[an optimally tuned hybrid with spin-orbit coupling] In₂HfF₆ (space group P-3m1, no. 164): calculated energy gap = 2.5 eV
[r²SCAN] ZrTiPd(001) surface (space group Amm2, no. 38): meta-GGA (r2SCAN) adsorption energy for *H = -1.28 eV, r2SCAN-calculated adsorption energy E_ads for OH = -2.972 eV, E_ads(H) − E_ads(OH) (r²SCAN) = 1.70 eV
[the study of a defect in HSE06 (with r2SCAN's lattice and size correction)] Cu2CdGeTe2S2 (space group C2), interstitial F: HSE06 defect acceptor level above the VBM = 0.06 eV, distance of the deepest charge transition level from the closer band edge, calculated with HSE06 = 0.06 eV
[PBEsol] V12Al3C8 (space group P63/mcm): net magnetic moment μ = 0.0 μB/atom
[r2SCAN+rVV10, against HSE06's band edges] Pb₂Ti₃O₈ (space group C2/m, no. 12), yttrium-for-titanium substitution (YTi): donor CTL below the CB minimum = 2.56 eV, acceptor charge transition level referenced to the VBM = 0.26 eV, depth ΔE of the deepest defect level from the closer of E_c and E_v = 0.26 eV
[r²SCAN] Zr₄Si₃Sb₅ (space group P-42m, no. 111): shear modulus G = 79 GPa, Young's modulus = 190 GPa
[r²SCAN] SrBPO₅ (space group P3₁21, no. 152): ρ_calc = 3.75 g/cm3, ΔE vs. competing phases = -25 meV per atom, cohesive energy E_c = 6.08 eV/atom [measured: density 3.77 g/cm³ (trigonal, experimental density)]
[the study of a defect (r2SCAN, against HSE06's band edges)] Ca₅Zr₃F₂₂ (space group P2₁2₁2, no. 18), interstitial gallium atom (Gaᵢ): mid-gap defect formation energy in the most favourable chemical-potential limit = -0.12 eV, ΔE_f of the interstitial (E_F at mid-gap, μ of the pure element) = -0.12 eV
[r2SCAN+U] Y7InCr8Te8O48 (space group P-1): shear modulus G = 80 GPa, Young's modulus = 206 GPa
[r²SCAN] Ti₄GeSi₇ (space group I2₁2₁2₁, no. 24): ρ_calc = 4.49 g/cm3, ΔE vs. competing phases = 45 meV per atom, cohesive energy E_c = 5.11 eV/atom, density of states at the Fermi energy = 0.36 per eV per atom
[LDA] 211 MAX phase Zr₂AlC(0001) surface: surface energy = 1.9 J/m²
[r²SCAN] NdSbO₄(100) surface (space group P2₁/c, no. 14): surface energy = 1.1 J/m²